First-principles data

VMnZn6 [P4/mmm] (-0.8% biaxial strain in the (001) plane) was studied in MACE-MPA-0 (machine-learned potential), where its V/N equals 14.1 Å³/atom.
InAl2As3 [P3m1] (+2.4% uniaxial strain along [0001]) was studied in GFN1-xTB (tight binding), where its total energy per atom referenced to zero strain equals 2.677 meV per atom and its σ (uniaxial, tension positive) equals 1.577 GPa.
hafnium aluminum boride (HfAlB₄) [Pmmm] was studied in PBEsol, where its density of states within about 0.2 eV of the Fermi energy equals 0.144 states/eV per atom.
CoLiOS [R3m] (P = 8 GPa) was studied in PET-OMat-S (machine-learned potential), where its V/N equals 10.5 Å³/atom.